Simulation summary

Formula & Symmetry & System & Method & Result \\
\hline
Ag₂Na₂Se₄Th(001) surface & C2/m, No. 12 & t_film = 13.9 Å & HSE06 & ⟨d_NN⟩ 2.768 Å; film thickness t from the outermost nuclear positions 11.81 Å; smallest interatomic separation 2.604 Å \\
Fe2P2O7 & C2/m & (010) surface, 4.0 Å film & r²SCAN & ⟨d_NN⟩ 1.612 Å; film thickness t from the outermost nuclear positions 2.526 Å; smallest interatomic separation 1.522 Å \\
BiCuPdSe₃(010) surface & P2₁2₁2₁, No. 19 & t_film = 4.0 Å & r²SCAN & ⟨d_NN⟩ 2.433 Å; film thickness t from the outermost nuclear positions 2.676 Å; smallest interatomic separation 2.342 Å \\
La₂Pd₂RhSn₃Y(010) surface & Amm2, No. 38 & t_film = 6.5 Å & r²SCAN & ⟨d_NN⟩ 2.815 Å; film thickness t from the outermost nuclear positions 5.145 Å; smallest interatomic separation 2.711 Å \\
Al₄Co₅Fe & - & (110)-cut slab, ~8 Å thick, outermost Al replaced by Sn & GGA-PBEsol & ⟨d_NN⟩ 2.406 Å; out-of-plane distance between the outermost atoms 7.013 Å; separation between a replacement atom and the closest atom in the rest of the thin film 2.493 Å \\
Fe2PtPd & P4/mmm & (110) surface, 7.6 Å film & GGA-PBEsol & ⟨d_NN⟩ 2.581 Å; film thickness t from the outermost nuclear positions 5.704 Å; smallest interatomic separation 2.537 Å \\
Ta5Pd & P4/mmm & (110) surface, 9.3 Å film & r²SCAN & ⟨d_NN⟩ 2.728 Å; film thickness t from the outermost nuclear positions 6.898 Å; smallest interatomic separation 2.685 Å \\
Pt5Cu2Ga & Pbam & (100) surface, 5.4 Å film & r²SCAN & ⟨d_NN⟩ 2.526 Å; film thickness t from the outermost nuclear positions 4.230 Å; smallest interatomic separation 2.454 Å \\
CoCu₃Ni₄(11-20) surface & P3m1, No. 156 & t_film = 6.2 Å & GGA-PBEsol & ⟨d_NN⟩ 2.377 Å; film thickness t from the outermost nuclear positions 4.907 Å; smallest interatomic separation 2.287 Å \\
CeInPd₂(10-10) surface & P6₃/mmc, No. 194 & t_film = 11.9 Å & GGA-PBEsol & ⟨d_NN⟩ 2.746 Å; film thickness t from the outermost nuclear positions 10.14 Å; smallest interatomic separation 2.657 Å \\
Cu₃PdPt₂(110) surface & P4/mmm, No. 123 & t_film = 3.9 Å & r²SCAN & ⟨d_NN⟩ 2.560 Å; film thickness t from the outermost nuclear positions 2.286 Å; smallest interatomic separation 2.549 Å \\
CaCu₄Mg₂ & - & (100)-cut slab, ~8 Å thick, indexed on the ordered crystal's axes, outermost Cu replaced by Au & GGA-PBEsol & ⟨d_NN⟩ 2.661 Å; out-of-plane distance between the outermost atoms 6.508 Å; separation between a replacement atom and the closest atom in the rest of the thin film 2.662 Å \\